Simulation summary

When Ca2RhZnO6 in C2/m (at 2.5 GPa) is calculated with r²SCAN, the longest distance from Rh to its first shell of neighbours is 1.921 Å and the change in volume is -1.614 %.

When RuRhCo6 in Pmm2 (+1% biaxial strain in the (001) plane) is calculated with GGA-PBEsol, the longest distance from Rh to its first shell of neighbours is 2.575 Å and the strain normal to the (001) plane is -0.731 %.

We ran HSE on RhSnTe in P2_1/c (at 1.5 GPa) and found that its longest distance from Rh to its first shell of neighbours is 2.677 Å and its change in volume is -1.345 %.

When LaYRh2In4 in C2/m (at 1.5 GPa) is calculated with r²SCAN, the longest distance from Rh to its first shell of neighbours is 3.225 Å and the change in volume is -1.615 %.

When RhMnNi2Se8 in C2/m (at 1 GPa) is calculated with r²SCAN+rVV10 (remark: not the ground state), the longest distance from Rh to its first shell of neighbours is 2.468 Å and the change in volume is -1.951 %.

When CeY3Rh4P4 in C2 (-1% biaxial strain in the (001) plane) is calculated with r²SCAN, the longest distance from Rh to its first shell of neighbours is 2.345 Å and the strain normal to the (001) plane is 1.169 %.

When TaMoRh8 in Cmmm (+2% biaxial strain in the (001) plane) is calculated with r²SCAN, the longest distance from Rh to its first shell of neighbours is 2.804 Å and the strain normal to the (001) plane is -2.214 %.

We ran HSE on BaSrRhH5 in Imm2 (+2.4% uniaxial strain along [100]) and found that its longest distance from Rh to its first shell of neighbours is 1.804 Å and its mean transverse strain is -0.623 %.

When Cr3Rh13 in Amm2 (at 4 GPa) is calculated with GGA-PBEsol, the longest distance from Rh to its first shell of neighbours is 2.738 Å and the change in volume is -1.438 %.

We ran r²SCAN on TaRh5 in Cmmm (-0.5% biaxial strain in the (010) plane) and found that its longest distance from Rh to its first shell of neighbours is 2.784 Å and its strain normal to the (010) plane is 0.473 %.

When Co2RhNi2Al5 in Amm2 is calculated with r²SCAN, the longest distance from Rh to its first shell of neighbours is 2.903 Å.

We ran r²SCAN on RhSn2 in Cmce (-1% uniaxial strain along [100]) and found that its longest distance from Rh to its first shell of neighbours is 2.887 Å and its mean transverse strain is 0.283 %.

When Rh4CuAl3 in Pmmm (at 4.5 GPa) is calculated with r²SCAN, the longest distance from Rh to its first shell of neighbours is 2.974 Å and the change in volume is -2.003 %.

We ran HSE06+D3 on HRhS2 in Pmn21 (+1.6% biaxial strain in the (010) plane) and found that its longest distance from Rh to its first shell of neighbours is 2.408 Å and its strain normal to the (010) plane is -1.819 %.

We ran r²SCAN on Rh3AgCu2Al2 in Pmmm and found that its longest distance from Rh to its first shell of neighbours is 2.635 Å.

When Rh5Cu2 in Immm (-1.2% uniaxial strain along [001]) is calculated with r²SCAN, the longest distance from Rh to its first shell of neighbours is 2.686 Å and the mean transverse strain is 0.389 %.

We ran GGA-PBEsol on Rh2Co in C2/m (-1.5% uniaxial strain along [010]) and found that its longest distance from Rh to its first shell of neighbours is 2.692 Å and its mean transverse strain is 0.423 %.

When Ba2Mn2Rh2As3P in C2 (at 1.5 GPa) is calculated with r²SCAN, the longest distance from Rh to its first shell of neighbours is 2.384 Å and the change in volume is -1.771 %.

We ran r²SCAN on MgRh4Al3 in Cmmm (+1.5% biaxial strain in the (001) plane) and found that its longest distance from Rh to its first shell of neighbours is 3.155 Å and its strain normal to the (001) plane is -0.935 %.